Simulation summary

When the gas-phase protolysis Pt(MeCp)(CH3)3 + HCl → Pt(CH3)3Cl + MeCpH (MeCpH: 1-methylcyclopentadiene) is calculated with ωB97X-D3(BJ), the reacting Pt-C bond length in reactant 1 is 2.31 Å, the MBO of the reacting Pt–C bond in reactant 1 is 1.36, the Hirshfeld charge of Pt in the first reactant is 0.49 e, the internuclear distance of the reacting H–Cl bond in the second reactant is 1.28 Å and the BO_Mayer(H–Cl) of the reacting bond in reactant 2 is 0.99.
We ran ωB97X-D3(BJ) on gaseous PtMe (name: methylplatinum) and found that its platinum–carbon distance is 1.986 Å.
When the exchange reaction PtF6(g) + Al(CH3)3(g) → Pt(CH3)F5(g) + Al(CH3)2F(g) is calculated with ωB97X-D3(BJ) (remark: a species has a lower, rearranged form; a species is a high-lying triplet, not what would really form), the length of the newly formed Pt–C bond in the first product is 2.07 Å, the Mayer bond order (MBO) of the newly formed Pt–C bond in the first product is 0.87 and the Hirshfeld atomic charge of platinum in product 1 is 0.90 e.
When the transition state of the gas-phase protolysis Pt(MeCp)(CH3)3 + N2H4 → Pt(NH2NH)(MeCp)(CH3)2 + CH4 (singlet pathway) is calculated with ωB97X-D3(BJ), the Pt···C separation in the bond undergoing cleavage is 2.32 Å, the MBO of the breaking Pt–C bond is 0.46, the H···N separation in the bond undergoing cleavage is 1.31 Å, the MBO of the breaking H–N bond is 0.35, the forming Pt–N bond length is 2.16 Å and the MBO(Pt···N) for the bond being formed is 0.74.